HoAu$_{3}$Al$_{7}$ (space group R-3c) | r2SCAN+rVV10 | enthalpy of formation -0.55 eV/atom
CaMnO$_{2}$ (space group R-3m) | DFT (r2SCAN) | bulk modulus 137 GPa
La$_{2}$Te (space group Pnma) | r2SCAN+rVV10 | highest magnetic moment on any atom 0.22 Bohr magnetons | volume magnetization μ$_{0M}$ 0.00 T | abs(P(E$_{F}$)) 0.00 % | lowest energy among non-FM spin configurations, referenced to FM -9 meV per magnetic atom
Zn$_{4}$In$_{2}$O$_{7}$ (space group P6$_{3}$/mmc) | DFT (r2SCAN) | highest Γ-point phonon frequency without LO–TO splitting 736 cm^-1 | position of the strongest Raman peak 509 cm^-1 | integrated intensity of the strongest Raman mode normalized to the total spectral area 62 %
schafarzikite-type MgSb$_{2}$O$_{4}$ | DFT (r2SCAN) | lattice contribution to the thermal conductivity along a at 300 K (Boltzmann transport, r2SCAN functional) 3.63 W/m·K | phonon thermal conductivity along b at 300 K from r²SCAN Boltzmann transport calculations 3.63 W/m·K | r2SCAN BTE lattice thermal conductivity along c at 300 K 6.28 W/m·K | Λ$_{50}$ at 300 K (phonon BTE, r2SCAN) 28.1 nm | direction-averaged phonon thermal conductivity of the isotopically pure crystal at 300 K from the Boltzmann transport equation with r2SCAN 4.58 W/m·K | four-phonon (4ph) share of scattering among the phonons responsible for heat transport at 300 K from the Peierls–Boltzmann equation in r2SCAN 16.0 %
AgCu$_{2}$PS$_{4}$ (space group I-42m) | hybrid DFT (HSE06) | computed E$_{g}$^dir 2.54 eV
tetragonal lithium metaborate | hybrid DFT (HSE06) | κ$_{ph}$(300 K) along a from HSE06 Boltzmann transport calculations 35.88 W/m·K | lattice contribution to the thermal conductivity along b at 300 K (Boltzmann transport, HSE06 hybrid functional) 35.88 W/m·K | phonon thermal conductivity along c at 300 K from Boltzmann transport calculations with the HSE06 hybrid functional 38.23 W/m·K | Λ$_{50}$ at 300 K (phonon BTE, HSE06) 73.1 nm | κ$_{L}$,avg (300 K, isotopically pure, BTE, HSE06) 37.97 W/m·K | Γ$_{4ph}$/Γ$_{total}$ of heat-carrying modes (300 K, BTE, HSE06) 4.1 %
Mg$_{2}$ZnP$_{2}$ (space group P3m1) | DFT (r2SCAN) | theoretical density 3.19 g/cc | formation energy ΔE$_{cp}$ relative to the most competing phases 15 meV atom⁻¹ | cohesive energy per atom 2.97 eV/atom
CdIn2SnAs4 (space group I-42m) | r2SCAN+rVV10 | theoretical density 5.63 g/cc | formation energy ΔE$_{cp}$ relative to the most competing phases 1 meV atom⁻¹ | cohesive energy per atom 3.06 eV/atom | density of states at the Fermi level 0.00 per eV per atom
ordered CdTe$_{0.25}$S$_{0.75}$ (space group R3m) | DFT (r2SCAN) | conduction-band effective mass 0.13 mₑ
Te4O9 (space group R-3) | hybrid DFT (HSE06) | computed energy gap 3.57 eV
ErCu₂Ga₂ (space group P4/nmm) | DFT (r2SCAN) | volume per atom 16.5 A^3/atom
NaHg$_{7}$ (space group Fm-3m) | anisotropic Eliashberg theory in r2SCAN | Tc within anisotropic Migdal-Eliashberg theory at the r2SCAN level 1.9 K
BaBiSe$_{3}$ (space group P2$_{1}$2$_{1}$2$_{1}$) | hybrid DFT (HSE06) | computed E$_{g}$^dir 1.65 eV
indium disilicate (In$_{2}$Si$_{2}$O$_{7}$) (space group C2/m) | DFT (r2SCAN) | lattice contribution to the thermal conductivity along a at 300 K (Boltzmann transport, r2SCAN functional) 8.96 W/m·K | phonon thermal conductivity along b at 300 K from r²SCAN Boltzmann transport calculations 8.09 W/m·K | r2SCAN BTE lattice thermal conductivity along c at 300 K 10.64 W/m·K | Λ$_{50}$ at 300 K (phonon BTE, r2SCAN) 56.3 nm | direction-averaged phonon thermal conductivity of the isotopically pure crystal at 300 K from the Boltzmann transport equation with r2SCAN 9.32 W/m·K | four-phonon (4ph) share of scattering among the phonons responsible for heat transport at 300 K from the Peierls–Boltzmann equation in r2SCAN 11.4 %
Y2GeP (space group Cmcm), (111) surface | DFT (r2SCAN) | specific surface energy 0.88 J m-2
InGaS$_{3}$ (space group Cmc2$_{1}$) | HSE06+D3 | enthalpy of formation -0.78 eV/atom
HfZrO (space group P2$_{1}$/c), (100) facet | DFT (r2SCAN) | specific surface energy 1.86 J m-2
TaFeB (space group P-62m) | DFT (r2SCAN) | shear modulus G 186 GPa | modulus of elasticity 452 GPa
Sc3GaC (space group Pm-3m) | r2SCAN, quasi-harmonic to first order | mean linear thermal expansion coefficient at 300 K from r2SCAN 7.8 10⁻⁶/K | mean linear CTE (300–1000 K, r2SCAN) 8.71 10⁻⁶/K | Grüneisen γ (300 K, r²SCAN) 1.23 | r2SCAN thermal pressure coefficient at 300 K 2.46 MPa/K
Sc$_{2}$Ir (space group Fd-3m) | DFT (r2SCAN) | enthalpy of formation -0.81 eV/atom
Ni$_{2}$PdSi$_{4}$ (space group C2/m) | DFT (r2SCAN) | shear modulus G 74 GPa | modulus of elasticity 193 GPa
Na$_{2}$HgPb (space group Cmcm) | r2SCAN+rVV10 | volume per atom 27.9 A^3/atom
ordered AlSb$_{0.5}$As$_{0.5}$ (space group P-4m2) | r2SCAN+rVV10 | shear modulus G 38 GPa | modulus of elasticity 95 GPa